Formula  System  Theory  Remark  Result
the sublimation 1/2 Cu2(C10H21N2O)2(s) → CuC10H21N2O(g) (C10H21N2O has SMILES CC(C)N=C([N-]C(C)C)OC(C)C)  molecular crystal, space group P21/c, 4 formula units per primitive cell, an ordered model of a disordered crystal  rev-vdW-DF2  this method missed its lab check on differences between like compounds; this functional's sublimation energies depend on the pseudopotentials  sublimation energy excluding zero-point and thermal contributions 301.9 kJ/mol; ΔH_sub(298 K) estimated as ΔE_static − 2RT 296.9 kJ/mol
solid Zr(C7H7)(C5H4Me) (C7H7 has SMILES C1=CC=C[CH-]C=C1)  P21/c molecular crystal with 4 formula units in the primitive unit cell  rev-vdW-DF2  this method missed its lab check on differences between like compounds; this functional's sublimation energies depend on the pseudopotentials  sublimation energy excluding zero-point and thermal contributions 107.0 kJ/mol; subl. enthalpy (298 K) 101.3 kJ/mol; energy cost of breaking up the lattice into free molecules without geometry relaxation 108.8 kJ/mol; single-molecule energy change on optimisation in vacuo from the solid-state geometry -1.8 kJ/mol
solid In(CH2SiMe3)3 (CH2SiMe3 has SMILES C[Si](C)(C)[CH2-])  molecular crystal, space group P-1, 2 formula units per primitive cell  r2SCAN+rVV10//rev-vdW-DF2  the same calculation in rev-vdW-DF2 missed its lab check on differences between like compounds  sublimation energy excluding zero-point and thermal contributions 124.6 kJ/mol; subl. enthalpy (298 K) 119.3 kJ/mol
sublimation 1/2 Ga2(C7H17N2O)2(Me)4(s) → GaC9H23N2O(g) (C7H17N2O has SMILES CN(C)CC([O-])CN(C)C)  molecular crystal, space group P-1, 1 formula unit per primitive cell, hypothetical packing copied from the In analogue, an ordered model of a disordered crystal  r2SCAN+rVV10//rev-vdW-DF2  the same calculation in rev-vdW-DF2 missed its lab check on differences between like compounds  sublimation energy excluding zero-point and thermal contributions 126.0 kJ/mol; ΔH_sub(298 K) estimated as ΔE_static − 2RT 121.1 kJ/mol
the sublimation 1/2 Ta2Cl10(s) → TaCl5(g)  molecular crystal, space group C2/m, 3 formula units per primitive cell  r2SCAN+rVV10//rev-vdW-DF2  the same calculation in rev-vdW-DF2 missed its lab check on differences between like compounds  sublimation energy excluding zero-point and thermal contributions 90.3 kJ/mol; subl. enthalpy (298 K) 85.4 kJ/mol
sublimation 1/2 Zn2(C10H14NO)2(Et)2(s) → ZnC12H19NO(g) (C10H14NO has SMILES Cc1cccc(CC(C)(C)[O-])n1)  molecular crystal, space group P1, 1 formula unit per primitive cell  PBE0-D4//rev-vdW-DF2  the same calculation in rev-vdW-DF2 missed its lab check on differences between like compounds  sublimation energy excluding zero-point and thermal contributions 156.8 kJ/mol; ΔH_sub(298 K) estimated as ΔE_static − 2RT 151.8 kJ/mol
direct conversion of solid ZrF4 into ZrF4 vapor  framework structure, space group P42/m, 8 formula units per primitive cell  PBE0-D4//rev-vdW-DF2  the same calculation in rev-vdW-DF2 missed its lab check on differences between like compounds  sublimation energy excluding zero-point and thermal contributions 207.0 kJ/mol; subl. enthalpy (298 K) 202.6 kJ/mol; dispersion component (D4) of the static energy of sublimation 38.7 kJ/mol
solid Zn(bipy)(acac)2  molecular crystal, space group P212121, 4 formula units per primitive cell  r2SCAN+rVV10//rev-vdW-DF2  the same calculation in rev-vdW-DF2 missed its lab check on differences between like compounds  sublimation energy excluding zero-point and thermal contributions 192.5 kJ/mol; ΔH_sub(298 K) estimated as ΔE_static − 2RT 187.6 kJ/mol
solid Zr(C5H4Me)2Cl2  molecular crystal, space group Pnma, 4 formula units per primitive cell, hypothetical packing copied from the Hf analogue  rev-vdW-DF2  this method missed its lab check on differences between like compounds; this functional's sublimation energies depend on the pseudopotentials  sublimation energy excluding zero-point and thermal contributions 123.4 kJ/mol; subl. enthalpy (298 K) 118.3 kJ/mol; energy cost of breaking up the lattice into free molecules without geometry relaxation 127.6 kJ/mol; single-molecule energy change on optimisation in vacuo from the solid-state geometry -4.3 kJ/mol
solid Ti(C9H13)(C5H5)Cl2 (C9H13 has SMILES CCCCc1ccc[cH-]1)  molecular crystal, space group Pna21, 4 formula units per primitive cell, hypothetical packing copied from the Zr analogue  PBE0-D4//rev-vdW-DF2  the same calculation in rev-vdW-DF2 missed its lab check on differences between like compounds  sublimation energy excluding zero-point and thermal contributions 119.3 kJ/mol; ΔH_sub(298 K) estimated as ΔE_static − 2RT 114.3 kJ/mol; dispersion component (D4) of the static energy of sublimation 107.4 kJ/mol
solid Rh(C6H10)(C5H5) (C6H10 has SMILES C=C(C)C(=C)C)  molecular crystal, space group P21/c, 4 formula units per primitive cell, hypothetical packing copied from the Co analogue  r2SCAN+rVV10//rev-vdW-DF2  the same calculation in rev-vdW-DF2 missed its lab check on differences between like compounds  sublimation energy excluding zero-point and thermal contributions 94.9 kJ/mol; ΔH_sub(298 K) estimated as ΔE_static − 2RT 89.9 kJ/mol
solid Fe(C8H18N)2 (C8H18N has SMILES CC(C)(C)[N-]C(C)(C)C)  molecular crystal, space group P212121, 4 formula units per primitive cell  r2SCAN-D4//rev-vdW-DF2  the same calculation in rev-vdW-DF2 missed its lab check on differences between like compounds; the crystal's structure is less sure, from a coarse mesh  sublimation energy excluding zero-point and thermal contributions 118.1 kJ/mol; ΔH_sub(298 K) estimated as ΔE_static − 2RT 113.2 kJ/mol; dispersion component (D4) of the static energy of sublimation 71.6 kJ/mol
solid Ru(C6H5O)(C5H5) (C6H5O has SMILES [O-]C=C1C=CC=C1)  molecular crystal, space group P212121, 4 formula units per primitive cell, hypothetical packing copied from the Fe analogue  r2SCAN+rVV10//rev-vdW-DF2  the same calculation in rev-vdW-DF2 missed its lab check on differences between like compounds  sublimation energy excluding zero-point and thermal contributions 110.2 kJ/mol; subl. enthalpy (298 K) 103.7 kJ/mol
solid In(C10H18NO2)2Cl (C10H18NO2 has SMILES CCOCCCN=C(C)C=C(C)[O-])  molecular solid, space group: P21/c, formula units per primitive cell: 4, packing: hypothetical, from the Ga analog  rev-vdW-DF2  this method missed its lab check on differences between like compounds; this functional's sublimation energies depend on the pseudopotentials  sublimation energy excluding zero-point and thermal contributions 182.9 kJ/mol; ΔH_sub(298 K) estimated as ΔE_static − 2RT 178.0 kJ/mol; energy cost of breaking up the lattice into free molecules without geometry relaxation 194.3 kJ/mol; single-molecule energy change on optimisation in vacuo from the solid-state geometry -11.4 kJ/mol
solid Co(C15H21Si) (C15H21Si has SMILES CC1=C(C)C(C[Si](C)(C)c2ccc[cH-]2)=C1C)  molecular crystal, space group P-1, 4 formula units per primitive cell  PBE0-D4//rev-vdW-DF2  the same calculation in rev-vdW-DF2 missed its lab check on differences between like compounds  sublimation energy excluding zero-point and thermal contributions 89.2 kJ/mol; ΔH_sub(298 K) estimated as ΔE_static − 2RT 84.3 kJ/mol; dispersion component (D4) of the static energy of sublimation 99.7 kJ/mol
solid Ga(C11H24N3)3 (C11H24N3 has SMILES CCN(CC)C(=NC(C)C)[N-]C(C)C)  molecular solid, space group: C2/c, formula units per primitive cell: 2, packing: hypothetical, from the In analog  r2SCAN+rVV10//rev-vdW-DF2  the same calculation in rev-vdW-DF2 missed its lab check on differences between like compounds  sublimation energy excluding zero-point and thermal contributions 166.0 kJ/mol; ΔH_sub(298 K) estimated as ΔE_static − 2RT 161.1 kJ/mol
solid Zr(thd)3(NO3)  molecular lattice, sp. gr. P-1, primitive-cell Z = 2, hypothetical packing borrowed from the Hf congener, ordered version of a disordered structure  rev-vdW-DF2  this method missed its lab check on differences between like compounds; this functional's sublimation energies depend on the pseudopotentials  sublimation energy excluding zero-point and thermal contributions 171.4 kJ/mol; ΔH_sub(298 K) estimated as ΔE_static − 2RT 166.4 kJ/mol; energy cost of breaking up the lattice into free molecules without geometry relaxation 185.5 kJ/mol; single-molecule energy change on optimisation in vacuo from the solid-state geometry -14.2 kJ/mol
solid Si3NH9 (SMILES [SiH3]N([SiH3])[SiH3])  P-1 molecular crystal with 2 formula units in the primitive unit cell  r2SCAN-D4//rev-vdW-DF2  the same calculation in rev-vdW-DF2 missed its lab check on differences between like compounds  sublimation energy excluding zero-point and thermal contributions 52.4 kJ/mol; subl. enthalpy (298 K) 47.0 kJ/mol; dispersion component (D4) of the static energy of sublimation 32.9 kJ/mol
solid Ga(C17H30N3)(Me)2 (C17H30N3 has SMILES C1CCC(N=C([N-]C2CCCCC2)N2CCCC2)CC1)  molecular crystal, space group Pbcn, 4 formula units per primitive cell, hypothetical packing copied from the Al analogue  PBE0-D4//rev-vdW-DF2  the same calculation in rev-vdW-DF2 missed its lab check on differences between like compounds  sublimation energy excluding zero-point and thermal contributions 122.7 kJ/mol; ΔH_sub(298 K) estimated as ΔE_static − 2RT 117.7 kJ/mol; dispersion component (D4) of the static energy of sublimation 145.0 kJ/mol
solid Zn(C8H14NO2)2 (C8H14NO2 has SMILES CCCN=C(C)C=C([O-])OC)  P-1 molecular crystal with 2 formula units in the primitive unit cell  PBE0-D4//rev-vdW-DF2  the same calculation in rev-vdW-DF2 missed its lab check on differences between like compounds  sublimation energy excluding zero-point and thermal contributions 124.6 kJ/mol; subl. enthalpy (298 K) 120.9 kJ/mol; dispersion component (D4) of the static energy of sublimation 141.5 kJ/mol
solid Ti(C5Me5)(C3H3N2)Cl2 (C3H3N2 has SMILES c1cn[n-]c1)  molecular crystal, space group P21/c, 4 formula units per primitive cell  r2SCAN-D4//rev-vdW-DF2  the same calculation in rev-vdW-DF2 missed its lab check on differences between like compounds  sublimation energy excluding zero-point and thermal contributions 114.1 kJ/mol; ΔH_sub(298 K) estimated as ΔE_static − 2RT 109.1 kJ/mol; dispersion component (D4) of the static energy of sublimation 66.4 kJ/mol
the sublimation Ga2(C8H18As)2(Et)4(s) → Ga2(C8H18As)2(Et)4(g) (C8H18As has SMILES CC(C)(C)[As-]C(C)(C)C)  molecular crystal, space group P2/c, 2 formula units per primitive cell, hypothetical packing copied from the In analogue  PBE0-D4//rev-vdW-DF2  the same calculation in rev-vdW-DF2 missed its lab check on differences between like compounds  sublimation energy excluding zero-point and thermal contributions 124.8 kJ/mol; subl. enthalpy (298 K) 121.9 kJ/mol; dispersion component (D4) of the static energy of sublimation 153.5 kJ/mol
solid Cu(C8H15N2)2 (C8H15N2 has SMILES CC[N-]C(C)=CC(C)=NC)  molecular crystal, space group P-1, 4 formula units per primitive cell  r2SCAN+rVV10//rev-vdW-DF2  the same calculation in rev-vdW-DF2 missed its lab check on differences between like compounds  sublimation energy excluding zero-point and thermal contributions 137.9 kJ/mol; ΔH_sub(298 K) estimated as ΔE_static − 2RT 133.0 kJ/mol
solid Hf(C7H7)(C5H5) (C7H7 has SMILES C1=CC=C[CH-]C=C1)  molecular crystal, space group Pnma, 4 formula units per primitive cell, hypothetical packing copied from the Zr analogue  r2SCAN+rVV10//rev-vdW-DF2  the same calculation in rev-vdW-DF2 missed its lab check on differences between like compounds  sublimation energy excluding zero-point and thermal contributions 113.8 kJ/mol; subl. enthalpy (298 K) 107.8 kJ/mol